Simulation summary

Be_{C} in carbon (space group Fd-3m, #227) (charge -1, spin 1/2, about C3v symmetry, nucleus: C with 4 C at 1.53 to 1.55 Å, 4.02 Å from the atom with the most spin, mean of 3 alike) was studied in DFT-HSE06, where its isotropic ¹³C hyperfine coupling constant equals 6.86 MHz, its ¹³C anisotropic hyperfine parameter b (A∥ = a + 2b) equals 2.68 MHz, its ∫(ρ↑ − ρ↓) dV over the atom's Voronoi cell equals 0.018 electrons, its Ns↑ − Ns↓ in the atom's PAW sphere equals 0.001 electrons and its l = 1 component of the spin population in the atom's PAW sphere equals 0.012 electrons.
Within rev-vdW-DF2//r2SCAN+rVV10, the etch step (*GeH)(*Si)2Si(OH) + HF(g) → (*Si)2SiF(OH) + *GeH2 (HF breaking the Si-Ge dimer bond) on Si0.5Ge0.5(100) with Si–Ge dimers carrying OH on Si and H on Ge, on alternate sides of the row (at a site where one Si atom starts bonded to O at 1.66, Si at 2.35, Si at 2.37, Ge at 2.47 Å, 1.22 nm² cell) (remark: r2SCAN+rVV10 missed its lab check on barriers; one random arrangement of the alloy) is found to have a reaction barrier with respect to the adsorbed reactant of 1.49 eV, a ΔETS (relative to the separated reactants) of 0.85 eV and a backward reaction barrier of 2.24 eV.
Vacancy-mediated migration of Ga in columbium carbide (space group Fm-3m, #225) (on C's site, paired with a vacancy of C) was studied in DFT-r2SCAN, where its Q_Bader(Ga), lowest-energy state equals -0.79 e, its magnetic moment of Ga in the lowest-energy state equals 0 Bohr magnetons, its defect-induced volume change upon relaxation, lowest-energy state equals 11.0 Å³ and its shortest Ga–Nb interatomic distance in the most stable configuration equals 2.44 Å.
Within LAK on r2SCAN geometries, InAlP2 in space group P-4m2 doped to 6.8×10²⁰ cm⁻³ with O on the P sublattice (3.12% of sites) (ordered alloy, periodic array of neutral dopants, at the undoped r2SCAN lattice, no spin-orbit coupling) (remark: not checked against measurements) is found to have a v_doped/v_undoped (conduction band velocity, supercell folding corrected, at the filling level for one electron per dopant) of 0.92, a spectral weight of the unfolded conduction band at the hypothetical EF for n = N_dopant of 83 %, an O-projected weight of the conduction band at the EF expected for one electron per dopant of 0.8 % and a contribution of the replaced host atom to the conduction band before doping, at the Fermi level for one electron per dopant of 1.1 %.
Within DFT-HSE06, N on O's site in amorphous In-Ga-Zn oxide (In:Ga:Zn = 5:1:3) (at an O site originally bonded to Zn at 1.91 Å, Zn at 1.99 Å, In at 2.25 Å) (remark: a learned potential made the glass; not checked against measurements, and a related check on crystals missed; a single hole may be bound too weakly; one site in one model) is found to have a defect correlation energy U_eff of -0.70 eV.
the third transition state in the aqueous cleavage of the Si-O bond of Si(OSiH3)2(O⁻)-OSiH3 (a cluster model of SiO2 in an alkali) by water (helped by H3PO4) (3 further explicit waters, etchant at 1 mol/L, associative path; at this point: H transfer) was studied in B3LYP-D4/C-PCM, where its interatomic distance r(Si-O) for the bond to the departing group equals 1.867 Å and its magnitude of the imaginary frequency ν‡ equals 598 1/cm.
Within DFT-r2SCAN, a Ga atom (bonded to 4 O; 2.46 Å from the defect) at an O vacancy holding two H (charge +2; as one H on metal and a hydroxyl; the missing O was bonded to 2 Ga and 1 Zn; nearest metals Ga at 1.6 Å, Zn at 2.7 Å, Ga at 2.8 Å, Ga at 2.8 Å and Ga at 3.1 Å) in amorphous InGaZnO_x (In/Ga/Zn molar ratio 1/2/1) (remark: such values missed their lab check; a learned potential made the glass; the sign means little, as η is near 1) is found to have a quadrupole interaction constant C_Q of the ⁷¹Ga nucleus of -21.6 MHz and an EFG tensor asymmetry of 0.92.
Within HISS, interstitial Mo in α-Al2O3 (space group R-3c) (net spin 1 μB at charge +1 and 0 μB at charge 0) (remark: such barriers missed their lab check, and real ones can be far lower) is found to have a ΔEb for electron capture, q = +1 (classical, from potential energy curves along the configuration coordinate) of 0.48 eV and a Marcus barrier for electron capture in charge state +1 of 0.46 eV.
Within ωB97M-V/C-PCM//B3LYP-D4, the wet-etch step in which aqueous OH⁻ and N(CH3)4⁺ together break the Si-Ge bond of the SiGe model SiH2(OH)-GeH3 (3 further explicit waters, etchant at 1 mol/L, its parts already together, associative path) (remark: this method missed its lab check; ωB97M-V's barriers for Ge and SiGe are far above those from measured etch rates) is found to have a free energy of activation ΔG_act (25 °C, max. rise from reactants or any prior minimum) of 53.4 kJ/mol and a log10(k_Eyring/s⁻¹) per bond at 25 °C with 1 mol/L pre-associated etchant of 3.4.
an unsupported 8-cation-layer (101) slab cleaved from ferroelectric o-Hf0.5Zr0.5O2 (Pca21) (polar axis c, Hf and Zr in alternate planes, with 1 × (F⁻ added on the positive face and H⁺ added on the negative face) per 37 Å² cell) was studied in r2SCAN+rVV10 (remark: not checked against measurements; the bare film is only metastable), where its reaction energy ΔE per +/− charge pair deposited on the surfaces of the adsorbate-free slab, with HF as reactant (negative if downhill) equals -3.878 eV.
The reaction O-SiH2(NEt2)* + OH → O-SiH2(OH)* + NEt2 (ligand's substitution by a radical; following O-H* + SiH2(NEt2)2 → O-SiH2(NEt2)* + HNEt2; the grafted Si is bonded to one O of the surface) on α-cristobalite SiO2(101) with 4.9 Q3 silanols (single Si-OH) per nm² (1.63 nm² cell) was studied in RPBE//r2SCAN+rVV10 (remark: not checked against measurements; no saddle was found), where its effective energy barrier including the desorption step (largest climb from any state to any later state) equals 0.00 eV.
Within HSE06-D3(BJ)//r2SCAN+rVV10, the etch step (*C)3Si• + XeF2(g) → (*C)3SiF + XeF(g) (the dangling bond taking F from XeF2) on 4H-SiC(0001) with a single hydrogen atom chemisorbed on each first-layer Si atom (0.98 nm² cell) (remark: on the hexagonally stacked one of this polytype's two terraces) is found to have a calculated E_gap (thin slab, incl. surface states, before reaction) of 2.21 eV, a HOMO level of the slab before the etch step (E_vac = 0) of -5.63 eV, a lowest unoccupied level of the slab relative to the vacuum level before reaction of -3.42 eV, a calculated electronic band gap of the thin slab model at the end of the step, including surface states, with any evolved gas removed of 3.42 eV, a slab HOMO energy vs. vacuum after reaction, with any gas-phase product removed of -6.71 eV and a slab LUMO energy vs. vacuum after reaction, with any gas-phase product removed of -3.29 eV.
Within CCSD(T)//ωB97X-D3(BJ), the gas-phase dissociative ionization e⁻ + MgCl(OSiMe3) → Mg(OSiMe3) + Cl⁺ + 2 e⁻ (remark: not checked against measurements) is found to have a 0 K thermochemical threshold energy of 17.69 eV.
Within DFT-r2SCAN, a Zn atom (bonded to 5 O; 3.35 Å from the defect) at interstitial H (charge +1; as a hydroxyl; nearest metals Zn at 2.5 Å, Zn at 2.6 Å, Zn at 2.6 Å, Zn at 2.7 Å and Zn at 2.9 Å) in non-crystalline In-Zn oxide of metal composition In:Zn = 1:2 (remark: such values missed their lab check; a learned potential made the glass) is found to have a ⁶⁷Zn quadrupolar coupling constant C_Q of -8.1 MHz and an EFG tensor asymmetry of 0.77.
The band of the antisymmetric C-H stretch of CH2 bonded to C and Ir (one mode per cell) at the reacting site before the step ZnEt* → Zn* + Et* (earlier: ZnEt2 dissociates at its bond to Et) on pristine Ir(111) (1.0 nm² cell) was studied in r2SCAN+rVV10 (remark: noisy force constants), where its longitudinal Cartesian force constant between the bonded atoms equals 29.4 eV/Å².
Within rev-vdW-DF2, SiHCl3 adsorbed on Si-terminated tetragonal WSi2(112) precovered with 6.4 Br per nm² (1.24 nm² cell) (remark: this method missed its lab check on clean surfaces; the surface itself rearranges; the layer has a lower arrangement that the search missed) is found to have an E_ads (negative if bound) of -0.36 eV and a shift in adsorption energy vs. the clean surface (positive if weaker) of 0.04 eV.
Al(CH3)3* to Al(CH3)2* + CH3* conversion on an acac-precovered Ru(0001) surface (2.5 acac per nm²) (1.59 nm² cell, acac: acetylacetonate) was studied in optB88-vdW//rev-vdW-DF2 (remark: the same calculation in rev-vdW-DF2 missed its lab check on clean surfaces' barriers; the barrier may be too low, as DFT didn't follow the whole path; any barrier to entering the layer is left out; the saddle is mainly another motion than the bond's breaking), where its apparent activation barrier, referenced to the gas-phase reactant equals -1.07 eV.
H2O(ad) + O(ad) → 2 OH(ad) on (100)-oriented Rh was studied in rev-vdW-DF2 (remark: this method missed its lab check; the saddle is mainly another motion than the bond's breaking; the top lies below the separated reactants or products), where its activation barrier from reactants adsorbed at infinite separation equals -0.07 eV.
Within LAK on r2SCAN geometries, AlN (P63mc) with S on 6.25% of the N sites (3.0×10²¹ cm⁻³) (periodic array of neutral dopants, at the undoped r2SCAN lattice, no spin-orbit coupling) (remark: not checked against measurements; other states lie between the host-like edges) is found to have a calculated dopant-induced band-gap change ΔEg between host-derived band edges of 0.006 eV.
Within rev-vdW-DF2, an ordered monolayer of the sulfonic acid C8H18O3S (R-SO3H → RSO3* + ½ H2, R = octyl) on clean silver (111) surface (3.97 molecules per nm², 2 per cell) (remark: this kind of calculation missed its lab check; such tilts were far too large) is found to have an average tilt of the tails away from the perpendicular to the surface of 45 degrees.
Within HSE06 ΔSCF on r2SCAN+rVV10 geometries, a C atom (bonded to H and 2 C) of intact adsorbed acetylacetone (enol) on monoclinic HfO2(001) hydroxylated to 7.6 bridged OH groups/nm² (coverage 0.95 per nm²) (remark: its lab check passed, but had no case like this; at best metastable, as a reacted form is lower) is found to have a C 1s binding energy (referenced to the vacuum level of the adsorbate-free surface, calibrated to one measured line) of 289.86 eV.
Within HISS, a Ga vacancy with added 3 H near the interface of pseudomorphic Al0.25Ga0.75N on GaN(0001) (4.2 Å into the Al0.25Ga0.75N from interface 1, the Ga face, (0001), of GaN against Al0.25Ga0.75N) (remark: one site in one model; the defect moves or rebonds away from this site; not checked against measurements) is found to have an energy released on binding 3 free H atoms, EF = E_VBM of GaN of 11.74 eV.
Within DFT-HSE06, the (Ca_{Ga} + In_{Ga}) complex in gallium mononitride (charge +1, spin 1, about Cs symmetry, nucleus: N with 4 Ga at 1.93 to 1.95 Å, 2.89 Å from the atom with the most spin, mean of 2 alike) is found to have a nitrogen-14 hyperfine interaction tensor eigenvalue closest to zero of 0.07 MHz, a principal component of A(¹⁴N) with the second-largest magnitude of 0.09 MHz, a principal ¹⁴N hyperfine coupling constant of largest magnitude of 5.75 MHz and a core-polarization correction to the ¹⁴N Fermi-contact hyperfine coupling of -1.87 MHz.
The band of the Al-N stretch of NH2 bonded to Al (mixed with the rock of NH2 bonded to Al; motion of the slab's own bonds; 5 modes per cell) at the reacting site after the step N-H* + MoO2Cl2 → N-MoO2Cl* + HCl on AlN(10-10), with one NH2 on each top Al and one H on each top N (0.9 nm² cell) was studied in DFT-PBEsol (remark: not checked against measurements; the product may have lower forms), where its out-of-plane IR intensity per cell equals 45 km/mol.